Calculated properties

According to HSE06 on r²SCAN geometries, an O atom (bonded to 4 Zn; 3.77 Å from the defect) at interstitial H (charge +1; as a hydroxyl; nearest metals Zn at 2.4 Å, Zn at 2.4 Å, Zn at 2.6 Å, Zn at 2.6 Å and In at 2.6 Å) in non-crystalline In-Zn oxide of metal composition In:Zn = 1:3 (remark: such values missed their lab check; a learned potential made the glass) has a quadrupole coupling C_Q of ¹⁷O of -1.51 MHz.

According to HSE06 on r²SCAN geometries, an O atom (bonded to 2 Ga and 1 Zn; 2.69 Å from the defect) at an O vacancy (charge 0; the missing O was bonded to 3 Ga; nearest metals Ga at 1.5 Å, Ga at 1.6 Å, Ga at 2.6 Å, Ga at 3.5 Å and Zn at 3.5 Å) in amorphous oxide with a metal composition of In:Ga:Zn = 1:4:1 (remark: such values missed their lab check; a learned potential made the glass; the sign means little, as η is near 1) has a quadrupole coupling C_Q of ¹⁷O of 4.37 MHz.

According to DFT (r2SCAN), an O atom (bonded to 2 In and 1 Ga; 3.99 Å from the defect) at interstitial H (charge -1; as a hydroxyl; nearest metals Zn at 2.2 Å, Zn at 2.4 Å, Zn at 2.5 Å, In at 3.0 Å and In at 3.1 Å) in amorphous oxide with a metal composition of In:Ga:Zn = 3:2:1 (remark: such values missed their lab check; a learned potential made the glass; the structure isn't a minimum in HSE06; it may ionize in a larger cell; metals trap two of the electrons, and in HSE06 such forms are almost never as stable as charge +1) has a quadrupole coupling C_Q of ¹⁷O of 5.40 MHz and a field-gradient asymmetry η of 0.37.

At the LAK on r²SCAN geometries level, an O atom (bonded to 1 In and 2 Ga; 3.81 Å from the defect) at interstitial H (charge -1; as H on metal; nearest metals Ga at 1.5 Å, Ga at 2.2 Å, Ga at 2.6 Å, Ga at 3.2 Å and Ga at 3.3 Å) in non-crystalline In-Ga oxide of metal composition In:Ga = 1:5 (remark: such values missed their lab check; a learned potential made the glass; usually not the lowest form at this charge) shows a quadrupole coupling C_Q of ¹⁷O of 3.68 MHz.

According to DFT (r2SCAN), an O atom (bonded to 1 Ga and 2 Zn; 3.30 Å from the defect) at an O vacancy holding two H (charge 0; as two H on metals; the missing O was bonded to 4 Zn; nearest metals Zn at 1.8 Å, Zn at 2.1 Å, Zn at 2.4 Å, Zn at 2.8 Å and Ga at 3.4 Å) in amorphous oxide with a metal composition of In:Ga:Zn = 1:3:6 (remark: such values missed their lab check; a learned potential made the glass) has a quadrupole coupling C_Q of ¹⁷O of 5.08 MHz and a field-gradient asymmetry η of 0.25.

At the LAK on r²SCAN geometries level, an O atom (bonded to 2 Ga; to 3 Ga without the defect; 2.49 Å from the defect) at an O vacancy (charge +2; the missing O was bonded to 2 Ga; nearest metals Ga at 2.5 Å, Ga at 2.9 Å, Ga at 3.2 Å, Ga at 3.4 Å and Ga at 3.6 Å) in Ga2O3 with an amorphous structure (remark: such values missed their lab check; a learned potential made the glass; includes a lasting rearrangement of the glass) shows a quadrupole coupling C_Q of ¹⁷O of 5.27 MHz.

According to DFT (r2SCAN), an O atom (bonded to 3 In and 1 Zn; 3.93 Å from the defect) at interstitial H (charge -1; as a hydroxyl; nearest metals Ga at 2.5 Å, In at 2.6 Å, In at 2.7 Å, Zn at 2.8 Å and In at 2.8 Å) in amorphous oxide with a metal composition of In:Ga:Zn = 3:1:1 (remark: such values missed their lab check; a learned potential made the glass; it may ionize in a larger cell; metals trap two of the electrons, and in HSE06 such forms are almost never as stable as charge +1) has a quadrupole coupling C_Q of ¹⁷O of 1.57 MHz and a field-gradient asymmetry η of 0.79.

At the LAK on r²SCAN geometries level, an O atom (bonded to 2 In and 2 Ga; 3.66 Å from the defect) at interstitial H (charge +1; as a hydroxyl; nearest metals Ga at 2.5 Å, In at 2.6 Å, In at 2.9 Å, In at 3.0 Å and In at 3.1 Å) in non-crystalline In-Ga oxide of metal composition In:Ga = 3:1 (remark: such values missed their lab check; a learned potential made the glass) shows a quadrupole coupling C_Q of ¹⁷O of 1.89 MHz.

According to DFT (r2SCAN), an O atom (bonded to 1 In and 2 Ga at 1.86 to 2.06 Å) in non-crystalline In-Ga oxide of metal composition In:Ga = 1:2 (quenched, defect-free, sample ID 4) (remark: such values missed their lab check; a learned potential made the glass) has a quadrupole coupling C_Q of ¹⁷O of 4.48 MHz and a field-gradient asymmetry η of 0.30.

At the HSE06 on r²SCAN geometries level, an O atom (bonded to 3 In; 2.85 Å from the defect) at an O vacancy holding one H (charge +1; as H on metal; the missing O was bonded to 4 In; nearest metals In at 2.0 Å, In at 2.3 Å, In at 2.5 Å, In at 2.9 Å and Zn at 3.4 Å) in amorphous In-Zn oxide (In:Zn = 5:1) (remark: such values missed their lab check; a learned potential made the glass) shows a quadrupole coupling C_Q of ¹⁷O of 3.78 MHz.

At the HSE06 on r²SCAN geometries level, an O atom (bonded to 1 In, 2 Ga and 1 Zn; 3.74 Å from the defect) at an O vacancy holding one H (charge +1; as H on metal; the missing O was bonded to 1 In and 2 Zn; nearest metals Zn at 1.9 Å, In at 1.9 Å, Zn at 1.9 Å, Ga at 3.5 Å and Ga at 3.7 Å) in amorphous oxide with a metal composition of In:Ga:Zn = 1:2:1 (remark: such values missed their lab check; a learned potential made the glass; includes a lasting rearrangement of the glass) shows a quadrupole coupling C_Q of ¹⁷O of 0.79 MHz.

At the HSE06 on r²SCAN geometries level, an O atom (bonded to 3 In and 1 Ga; 3.81 Å from the defect) at an O vacancy with one H 2.7 Å away (charge -1; as H on metal; the missing O was bonded to 1 In and 3 Zn; the metals nearest to the vacant site are In at 1.4 Å, Zn at 2.2 Å, Zn at 2.4 Å, Zn at 3.0 Å and In at 3.2 Å) in amorphous InGaZnO4 (remark: such values missed their lab check; a learned potential made the glass; metals trap two of the electrons, and in HSE06 such forms are almost never as stable as charge +1; includes a lasting rearrangement of the glass) shows a quadrupole coupling C_Q of ¹⁷O of -1.62 MHz.